DFT results

Crystal  Space group  Theory  Remark  Total magnetic moment per atom [μB per atom]
YCl3  P63/mmc  HSE06+D3  -  0.00
Rb₂LiGdCl₆  #225  r²SCAN+rVV10  the magnetic order is undecided  0.70